* SmTl (P4/mmm): DFT-r2SCAN plasma frequency 4.13 eV, rms Fermi velocity 5.67 ×10⁵ m/s, resistivity times mean free path 20.1 ×10⁻¹⁶ Ω m², lowest plasma frequency 3.38 eV, highest plasma frequency 4.46 eV, resistivity times mean free path along best axis 17.5 ×10⁻¹⁶ Ω m²
* Mg14AlBi (Amm2): DFT-r2SCAN plasma frequency 5.03 eV, rms Fermi velocity 7.81 ×10⁵ m/s, resistivity times mean free path 16.0 ×10⁻¹⁶ Ω m², lowest plasma frequency 4.92 eV, highest plasma frequency 5.12 eV, resistivity times mean free path along best axis 15.5 ×10⁻¹⁶ Ω m²
* Ni5RhGe2 (Pbam): DFT-r2SCAN plasma frequency 2.25 eV, rms Fermi velocity 1.98 ×10⁵ m/s, resistivity times mean free path 22.2 ×10⁻¹⁶ Ω m², lowest plasma frequency 2.21 eV, highest plasma frequency 2.30 eV, resistivity times mean free path along best axis 21.3 ×10⁻¹⁶ Ω m²
* Cu2 Sb2 Se5 (C2/m, #12): r²SCAN+rVV10 plasma frequency 2.39 eV, rms Fermi velocity 3.18 ×10⁵ m/s, resistivity times mean free path 29.3 ×10⁻¹⁶ Ω m², lowest plasma frequency 1.70 eV, highest plasma frequency 3.13 eV, resistivity times mean free path along best axis 16.9 ×10⁻¹⁶ Ω m²
* Al4 Ca2 Cu3 Pt1 (P-4m2, #115): DFT-r2SCAN plasma frequency 5.33 eV, rms Fermi velocity 6.60 ×10⁵ m/s, resistivity times mean free path 12.0 ×10⁻¹⁶ Ω m², lowest plasma frequency 3.70 eV, highest plasma frequency 5.98 eV, resistivity times mean free path along best axis 9.52 ×10⁻¹⁶ Ω m²
* Bi1 C4 Y8 (C2/m, #12): DFT-r2SCAN plasma frequency 1.98 eV, rms Fermi velocity 3.01 ×10⁵ m/s, resistivity times mean free path 45.2 ×10⁻¹⁶ Ω m², lowest plasma frequency 1.40 eV, highest plasma frequency 2.77 eV, resistivity times mean free path along best axis 26.5 ×10⁻¹⁶ Ω m²
* Sr2Ga3Ge (Pmm2): DFT-r2SCAN plasma frequency 3.10 eV, rms Fermi velocity 6.01 ×10⁵ m/s, resistivity times mean free path 31.5 ×10⁻¹⁶ Ω m², lowest plasma frequency 2.94 eV, highest plasma frequency 3.32 eV, resistivity times mean free path along best axis 27.0 ×10⁻¹⁶ Ω m²
* Mn1 Pd2 Te6 (C2/m, #12): r²SCAN+rVV10 plasma frequency 3.13 eV, rms Fermi velocity 5.07 ×10⁵ m/s, resistivity times mean free path 27.1 ×10⁻¹⁶ Ω m², lowest plasma frequency 2.70 eV, highest plasma frequency 3.33 eV, resistivity times mean free path along best axis 24.2 ×10⁻¹⁶ Ω m²
* Nb2AuSn (I4/mmm): DFT-r2SCAN plasma frequency 4.62 eV, rms Fermi velocity 6.93 ×10⁵ m/s, resistivity times mean free path 17.4 ×10⁻¹⁶ Ω m², lowest plasma frequency 3.41 eV, highest plasma frequency 5.12 eV, resistivity times mean free path along best axis 14.5 ×10⁻¹⁶ Ω m²
* Cs2CaCu3F12 (R-3m): DFT-r2SCAN plasma frequency 1.23 eV, rms Fermi velocity 1.88 ×10⁵ m/s, resistivity times mean free path 79.4 ×10⁻¹⁶ Ω m², lowest plasma frequency 0.05 eV, highest plasma frequency 1.51 eV, resistivity times mean free path along best axis 53.0 ×10⁻¹⁶ Ω m²
* Nb2 Ni2 Pd1 (P4/mbm, #127): DFT-r2SCAN plasma frequency 3.59 eV, rms Fermi velocity 2.71 ×10⁵ m/s, resistivity times mean free path 12.0 ×10⁻¹⁶ Ω m², lowest plasma frequency 3.11 eV, highest plasma frequency 4.39 eV, resistivity times mean free path along best axis 7.78 ×10⁻¹⁶ Ω m²
* Co1 Sc1 Si3 (Cmmm, #65): DFT-r2SCAN plasma frequency 3.79 eV, rms Fermi velocity 4.42 ×10⁵ m/s, resistivity times mean free path 16.4 ×10⁻¹⁶ Ω m², lowest plasma frequency 2.26 eV, highest plasma frequency 4.49 eV, resistivity times mean free path along best axis 12.2 ×10⁻¹⁶ Ω m²
* YCo2As2 (P4/nmm): DFT-r2SCAN plasma frequency 3.98 eV, rms Fermi velocity 4.57 ×10⁵ m/s, resistivity times mean free path 15.0 ×10⁻¹⁶ Ω m², lowest plasma frequency 2.44 eV, highest plasma frequency 4.56 eV, resistivity times mean free path along best axis 11.5 ×10⁻¹⁶ Ω m²
* Mn1 Pd3 Sb4 Sr2 (P-4m2, #115): DFT-r2SCAN plasma frequency 2.95 eV, rms Fermi velocity 4.84 ×10⁵ m/s, resistivity times mean free path 30.3 ×10⁻¹⁶ Ω m², lowest plasma frequency 0.87 eV, highest plasma frequency 3.56 eV, resistivity times mean free path along best axis 20.9 ×10⁻¹⁶ Ω m²
* Ge4 Ni1 (I4/mmm, #139): DFT-r2SCAN plasma frequency 7.39 eV, rms Fermi velocity 9.77 ×10⁵ m/s, resistivity times mean free path 9.21 ×10⁻¹⁶ Ω m², lowest plasma frequency 6.82 eV, highest plasma frequency 7.66 eV, resistivity times mean free path along best axis 8.82 ×10⁻¹⁶ Ω m²
* Ba1 Cu1 P2 Pd1 (I-4m2, #119): DFT-r2SCAN plasma frequency 4.07 eV, rms Fermi velocity 6.59 ×10⁵ m/s, resistivity times mean free path 19.7 ×10⁻¹⁶ Ω m², lowest plasma frequency 4.01 eV, highest plasma frequency 4.20 eV, resistivity times mean free path along best axis 17.9 ×10⁻¹⁶ Ω m²
* Cr2 Fe1 Ir6 (Fmmm, #69): DFT-r2SCAN plasma frequency 3.99 eV, rms Fermi velocity 3.45 ×10⁵ m/s, resistivity times mean free path 12.0 ×10⁻¹⁶ Ω m², lowest plasma frequency 3.16 eV, highest plasma frequency 4.86 eV, resistivity times mean free path along best axis 8.62 ×10⁻¹⁶ Ω m²
* P2 Pd7 Te1 (I4/mmm, #139): DFT-r2SCAN plasma frequency 4.31 eV, rms Fermi velocity 4.55 ×10⁵ m/s, resistivity times mean free path 13.6 ×10⁻¹⁶ Ω m², lowest plasma frequency 2.29 eV, highest plasma frequency 5.02 eV, resistivity times mean free path along best axis 10.2 ×10⁻¹⁶ Ω m²
* Ag1 Au1 Pd4 (P2/c, #13): DFT-r2SCAN plasma frequency 3.88 eV, rms Fermi velocity 2.68 ×10⁵ m/s, resistivity times mean free path 11.9 ×10⁻¹⁶ Ω m², lowest plasma frequency 3.63 eV, highest plasma frequency 4.16 eV, resistivity times mean free path along best axis 10.3 ×10⁻¹⁶ Ω m²
* Ca2 Pd5 Zn5 (Pmmm, #47): DFT-r2SCAN plasma frequency 4.80 eV, rms Fermi velocity 7.23 ×10⁵ m/s, resistivity times mean free path 16.6 ×10⁻¹⁶ Ω m², lowest plasma frequency 3.45 eV, highest plasma frequency 6.50 eV, resistivity times mean free path along best axis 10.3 ×10⁻¹⁶ Ω m²
* Ge1 Pd1 Ti6 (Pm-3, #200): DFT-r2SCAN plasma frequency 2.55 eV, rms Fermi velocity 1.89 ×10⁵ m/s, resistivity times mean free path 15.8 ×10⁻¹⁶ Ω m², spin polarisation of current 0.0 %
* Pt2 Ru1 Y3 (P4/mmm, #123): DFT-r2SCAN plasma frequency 5.15 eV, rms Fermi velocity 7.11 ×10⁵ m/s, resistivity times mean free path 14.3 ×10⁻¹⁶ Ω m², lowest plasma frequency 4.54 eV, highest plasma frequency 6.19 eV, resistivity times mean free path along best axis 10.7 ×10⁻¹⁶ Ω m²
* Ag1 La3 Ni1 (C2/m, #12): DFT-r2SCAN plasma frequency 2.23 eV, rms Fermi velocity 2.64 ×10⁵ m/s, resistivity times mean free path 28.2 ×10⁻¹⁶ Ω m², lowest plasma frequency 2.00 eV, highest plasma frequency 2.52 eV, resistivity times mean free path along best axis 22.3 ×10⁻¹⁶ Ω m²
* In2BiTe (Cmcm): r²SCAN+rVV10 plasma frequency 3.75 eV, rms Fermi velocity 8.19 ×10⁵ m/s, resistivity times mean free path 30.6 ×10⁻¹⁶ Ω m², lowest plasma frequency 2.56 eV, highest plasma frequency 5.10 eV, resistivity times mean free path along best axis 19.0 ×10⁻¹⁶ Ω m²
* Pd1 Ru5 V4 (P4/mmm, #123): DFT-r2SCAN plasma frequency 3.77 eV, rms Fermi velocity 3.13 ×10⁵ m/s, resistivity times mean free path 12.0 ×10⁻¹⁶ Ω m², lowest plasma frequency 2.07 eV, highest plasma frequency 4.38 eV, resistivity times mean free path along best axis 8.87 ×10⁻¹⁶ Ω m²
* Au3 Y2 Zn1 (Fmmm, #69): DFT-r2SCAN plasma frequency 4.62 eV, rms Fermi velocity 5.11 ×10⁵ m/s, resistivity times mean free path 13.3 ×10⁻¹⁶ Ω m², lowest plasma frequency 4.05 eV, highest plasma frequency 5.05 eV, resistivity times mean free path along best axis 12.1 ×10⁻¹⁶ Ω m²
* P4 Pd4 Y3 (Immm, #71): DFT-r2SCAN plasma frequency 2.97 eV, rms Fermi velocity 3.89 ×10⁵ m/s, resistivity times mean free path 23.6 ×10⁻¹⁶ Ω m², lowest plasma frequency 2.24 eV, highest plasma frequency 3.55 eV, resistivity times mean free path along best axis 17.9 ×10⁻¹⁶ Ω m²
* La1 Mg1 Pd1 (P-62m, #189): DFT-r2SCAN plasma frequency 3.03 eV, rms Fermi velocity 3.43 ×10⁵ m/s, resistivity times mean free path 19.9 ×10⁻¹⁶ Ω m², lowest plasma frequency 2.72 eV, highest plasma frequency 3.56 eV, resistivity times mean free path along best axis 14.0 ×10⁻¹⁶ Ω m²
* Sc2Mn3Ni (C2/m): DFT-r2SCAN plasma frequency 1.86 eV, rms Fermi velocity 1.48 ×10⁵ m/s, resistivity times mean free path 23.3 ×10⁻¹⁶ Ω m², lowest plasma frequency 1.70 eV, highest plasma frequency 1.99 eV, resistivity times mean free path along best axis 21.0 ×10⁻¹⁶ Ω m²
* Ca3Co4Ga4 (I-43m): DFT-r2SCAN plasma frequency 1.25 eV, rms Fermi velocity 2.14 ×10⁵ m/s, resistivity times mean free path 73.2 ×10⁻¹⁶ Ω m²
* Co3 Ga16 Sm4 (P4/mmm, #123): DFT-r2SCAN plasma frequency 2.75 eV, rms Fermi velocity 5.69 ×10⁵ m/s, resistivity times mean free path 39.2 ×10⁻¹⁶ Ω m², lowest plasma frequency 1.54 eV, highest plasma frequency 3.19 eV, resistivity times mean free path along best axis 30.0 ×10⁻¹⁶ Ω m²
* monoclinic NbTe2: r²SCAN+rVV10 plasma frequency 2.08 eV, rms Fermi velocity 3.54 ×10⁵ m/s, resistivity times mean free path 42.9 ×10⁻¹⁶ Ω m², lowest plasma frequency 1.20 eV, highest plasma frequency 3.02 eV, resistivity times mean free path along best axis 21.9 ×10⁻¹⁶ Ω m²